First-principles data

## ordered FeSn0.5Ge0.5 (P4/mmm, no. 123)
PET-OMat-S (machine-learned potential) results
bulk modulus: 142 GPa

## BeZnSi2As4 (I-42m, no. 121)
GGA-PBEsol results
bulk modulus: 79 GPa

## LiBaBi (P63/mmc, no. 194)
PET-MAD-S 1.6 (machine-learned potential) results
bulk modulus: 25 GPa

## V2CSn MAX phase (P63/mmc, no. 194)
SevenNet-l3i5 (machine-learned potential) results
bulk modulus: 157 GPa

## MgZnCd2S3Se (Cm, no. 8)
GGA-PBEsol results
bulk modulus: 61 GPa

## La2Zn2AsSbO2 (P4mm, no. 99)
GAM results
bulk modulus: 52 GPa

## PbZn3Se2Te2 (Amm2)
PET-MAD-S 1.6 (machine-learned potential) results
bulk modulus: 42 GPa

## TiTaCu2Ge4 (P4mm, no. 99)
PET-OMat-S (machine-learned potential) results
bulk modulus: 127 GPa

## YLiSTe (R-3m)
HSE12 results
bulk modulus: 50 GPa

## CdGa4P4Te (R3m, no. 160)
PET-OMat-S+D3(BJ) (machine-learned potential) results
bulk modulus: 70 GPa

## Rb2SeCl4Br2 (I4/mmm)
PET-OMat-S+D3(BJ) (machine-learned potential) results
bulk modulus: 14 GPa

## La4Cu2O (I4/mmm, no. 139)
GGA-PBEsol results
bulk modulus: 67 GPa

## YTiRh2 (P4/mmm, no. 123)
PET-OMat-S (machine-learned potential) results
bulk modulus: 134 GPa

## Ag2ScGaSe4 (I-4, no. 82)
PET-MAD-S 1.6 (machine-learned potential) results
bulk modulus: 52 GPa

## LiBaOH (P4/nmm, no. 129)
MACE-MPA-0 (machine-learned potential) results
bulk modulus: 52 GPa

## HgP2 (P-3m1)
rVV10 results
bulk modulus: 32 GPa

## NiRhAl2 (Fm-3m, no. 225)
GGA-PBEsol results
bulk modulus: 189 GPa

## ordered LaZn1.5Cd0.5 (P-6m2, no. 187)
PET-OMat-S (machine-learned potential) results
bulk modulus: 48 GPa

## MgHg3S2Se2 (Fmm2, no. 42)
GGA-PBEsol results
bulk modulus: 54 GPa

## Nb4Ru3Al (P4/mmm, no. 123)
GGA-PBEsol results
bulk modulus: 198 GPa

## RbGdIn2I6 (R3, no. 146)
HSE results
bulk modulus: 9 GPa

## FePt2Pd (P4/mmm, no. 123)
PET-OMat-S (machine-learned potential) results
remark: not the ground state
bulk modulus: 162 GPa

## YHSeS (Pm, no. 6)
rVV10 results
bulk modulus: 29 GPa

## Mo2W5 (R-3m)
PET-MAD-S 1.6 (machine-learned potential) results
bulk modulus: 225 GPa